First-principles data

Within DFT (r2SCAN), HfGa2 on 6H-SiC(000-1) is found to have an interface energy of 1.87 J/m².

Within DFT (r2SCAN), TiSi2 on Si(001), with segregated Cl is found to have an interface energy of 1.43 J/m².

CdSe(10-10) covered by ScGe was studied in DFT (r2SCAN), where its interface energy equals -1.47 J/m².

Within DFT (r2SCAN), InGaAs$_2$(001) covered by Y is found to have an interface energy of -3.48 J/m².

Within DFT (r2SCAN), GaP(110) covered by Mo is found to have an interface energy of 1.17 J/m².

ErSb on AlP(110) was studied in DFT (r2SCAN), where its interface energy equals 0.88 J/m².

Within DFT (r2SCAN), α-Ga$_2$O$_3$(0001) covered by TiNi$_2$Ga is found to have an interface energy of -0.47 J/m².

InAlAs$_2$(110) covered by NiSi$_2$ was studied in DFT (r2SCAN), where its interface energy equals 1.02 J/m².

Within DFT (r2SCAN), Ge(100) covered by Ti$_2$In$_5$ is found to have an interface energy of 0.78 J/m².

Si(100) covered by α-FeSi$_2$, with Ba segregated at the interface was studied in DFT (r2SCAN), where its interface energy equals 0.72 J/m².

Within DFT (r2SCAN), GaN(10-10) covered by IrSi is found to have an interface energy of 1.55 J/m².

Within DFT (r2SCAN), β-Ga$_2$O$_3$(-201) covered by TiAl$_2$ is found to have an interface energy of -2.44 J/m².

GaP(100) covered by ZrN was studied in DFT (r2SCAN), where its interface energy equals 1.46 J/m².

Within DFT (r2SCAN), F-terminated diamond(100) covered by Ta$_3$Au is found to have an interface energy of -1.77 J/m².

Si(100) covered by CaSi, with Sb segregated at the interface was studied in DFT (r2SCAN), where its interface energy equals 0.47 J/m².

Within DFT (r2SCAN), BAs(001) covered by VPd$_3$ is found to have an interface energy of 0.84 J/m².